DFT results

We ran r2SCAN on an O atom (bonded to 1 Ga and 2 Zn at 1.82 to 1.96 Å) (the higher in coupling of 2 such) in amorphous gallium-zinc oxide (1:5 Ga:Zn) (defect-free, quenched sample 7) (remark: such values missed their lab check; a learned potential made the glass) and found that its quadrupole coupling C_Q of ¹⁷O is 5.26 MHz and its field-gradient asymmetry η is 0.40.